Computed values

Formula & Symmetry & System & Functional & Remark & Result \\
\hline
Cs2MoOBr5 & I4mm & (100) surface, 3.7 Å film & DFT-LDA & - & net magnetic moment μ 0.11 Bohr magnetons per atom \\
CuAl3 & R-3m & Sn dopant on an Al site (site 1 of 4), sublattice concentration 1/24 & hybrid DFT (HSE06) & - & average DOS within approximately ±0.4 eV of the Fermi level 0.338 states/eV per atom \\
Nb2TiC3 & C2/m & O dopant on a C site (site 1 of 2), sublattice concentration 1/18 & DFT (r2SCAN) & - & energy of substitution -3.44 eV \\
La3Rh2 & R-3 & Zr dopant on a La site (4-fold site), sublattice concentration 1/18 & DFT (PBEsol) & - & energy of substitution 0.53 eV \\
Cu2GeSTe2 & Cm & - & DFT (r2SCAN) & - & a-axis lattice constant 6.969 Å; cell length b 12.25 Å; unit-cell edge length c 4.169 Å; D_calc 5.670 g/cc; mean NN distance 2.386 Å; average distance d_avg from S to the 4 nearest atoms 2.347 Å \\
Na6AsPS8 & Pm & - & DFT (PBEsol) & - & average volume per atom 26.2 Å^3/atom \\
HgZn4S3Te2 (11-20) & R3m & 8.1 Å thick & hybrid DFT (HSE06) & doubtful: it includes the strain energy of another functional's geometry & surface energy 0.18 J/m^2 \\
Rh3NiZn4 & P4/mmm & Ir dopant on a Rh site (8-fold site), sublattice concentration 1/12 & DFT (r2SCAN) & doubtful & average DOS within approximately ±0.4 eV of the Fermi level 0.549 states/eV per atom \\
Hf3ZrO & P1 & neutral O interstitial, 30-site supercell, all Δμ = 0 relative to the elemental phases & MS0 & doubtful: it includes the strain energy of another functional's geometry & E_form -5.46 eV \\
Fe6Ga2Al & C2/m & (100) surface, 7.9 Å film & DFT (r2SCAN) & doubtful: the cells may differ in a second way, such as a distortion that only some of them made, so their differences needn't come from the stated change & surface energy 1.88 J/m^2 \\
Pt5NiGe3 & Cm & neutral Ge-on-Pt antisite defect (site 3 of 3), 27-atom supercell & r2SCAN+SOC & - & average DOS within approximately ±0.4 eV of the Fermi level 0.280 states/eV per atom \\
SrLa2Cu6 (10-10) & P6/mmm & 19.1 Å thick & AM05 & - & vacuum work function 2.90 eV \\
PdAg8 & I4/mmm & neutral Ag interstitial, 27-atom supercell & r2SCAN+rVV10 & doubtful & average DOS within approximately ±0.4 eV of the Fermi level 0.209 states/eV per atom \\
Ti5Si3 & P63/mcm & - & AM05 & - & average DOS within approximately ±0.4 eV of the Fermi level 0.725 states/eV per atom \\
TaIrZn2 & F-43m & (110) surface, 13.1 Å film & DFT (r2SCAN) & doubtful: the cells may differ in a second way, such as a distortion that only some of them made, so their differences needn't come from the stated change & surface energy 2.02 J/m^2 \\
MgCd3Se3Te (11-20) & P3m1 & 8.7 Å thick & hybrid DFT (HSE06) & - & calculated smallest direct gap 2.416 eV \\
MgScPt & P31m & Pd dopant on a Pt site (next to 6 Mg and 3 Sc), sublattice concentration 1/18 & DFT (PBEsol) & - & average DOS within approximately ±0.4 eV of the Fermi level 0.769 states/eV per atom \\
MoPAs & C2/m & - & r2SCAN+SOC & - & average DOS within approximately ±0.4 eV of the Fermi level 0.282 states/eV per atom \\
Y4Co4Ga & C2/m & - & DFT (r2SCAN) & - & average volume per atom 18.9 Å^3/atom \\
In3Ga3P4As2 & Pmm2 & neutral P-on-As antisite defect (next to 4 In), 24-site supercell, all Δμ = 0 relative to the elemental phases & SevenNet-l3i5 (machine-learned potential) & - & E_form -0.08 eV \\
Fe2Pd3Au & P4/mmm & - & PET-OMat-S (machine-learned potential) & - & G_Hill 52.63 GPa; VRH Young's modulus 141.3 GPa; C11 236.1 GPa; C12 78.89 GPa; C13 129.2 GPa; C33 198.9 GPa \\
InAl5N3As3 & Cm & Sb dopant on an As site (site 2 of 3), 11.1% Sb-doped & DFT (PBEsol) & - & average DOS within approximately ±0.4 eV of the Fermi level 0.083 states/eV per atom \\
Ir6NiGa5 (001) & Immm & 12.7 Å thick & hybrid DFT (HSE06) & doubtful & vacuum work function 5.05 eV \\
MgZnGeSi2O8 & Cm & - & SevenNet-l3i5 (machine-learned potential) & - & bulk modulus B_0 96 GPa \\
kotulskite (palladium monotelluride) & - & (10-10) face, 7.2 Å thick & DFT (PBEsol) & doubtful & average DOS within approximately ±0.2 eV of the Fermi level 0.528 states/eV per atom \\
W4Mo4Cr (001) & Fmmm & 13.2 Å thick & DFT (r2SCAN) & - & vacuum work function 4.67 eV \\
Ni5Ru3 & Amm2 & - & vdW-DF3-opt1 & - & average DOS within approximately ±0.4 eV of the Fermi level 1.571 states/eV per atom \\
Gd3InO6 & Cmc2_1 & Hg dopant on an In site, sublattice concentration 1/4 & BEEF-vdW & - & net spin magnetic moment per cell 83 μB; largest single-site spin moment (m_max) 6.752 μB \\
LaCuS2 (11-20) & P3m1 & 12.1 Å thick & MACE-MPA-0 (machine-learned potential) & - & surface energy 0.48 J/m^2 \\
Ag6InSb & P4/mmm & Au dopant on an Ag site (next to 8 Ag, 2 In and 2 Sb), sublattice concentration 1/24 & hybrid DFT (HSE06) & - & energy of substitution -0.12 eV \\
SnSi6CGe6 & Cm & P dopant on a Ge site (site 6 of 6), sublattice concentration 1/18 & DFT-LDA & doubtful: it includes the strain energy of another functional's geometry & energy of substitution -0.40 eV \\
AcLaS4 & - & thin film exposing the (010) face, ≈8-Å-thick layer with the outermost Ac substituted by Sc, indices in the ordered crystal's lattice basis & hybrid DFT (HSE06) & - & calculated smallest direct gap 2.106 eV \\